Computed values

## one added water molecule (whole or as two hydroxyls) in amorphous InGaZnO4 of low density (5.24 g/cm³), charge 0, as two hydroxyls, with O bonded to Ga at 1.97 Å, Zn at 2.06 Å, In at 2.42 Å, and O bonded to Ga at 1.96 Å, Ga at 1.98 Å
DFT-r2SCAN results
remark: a learned potential made the glass
harmonic wavenumber of the highest localised defect vibration (host immobilised): 3697 cm⁻¹
Bader charge averaged over those O atoms: -1.27 e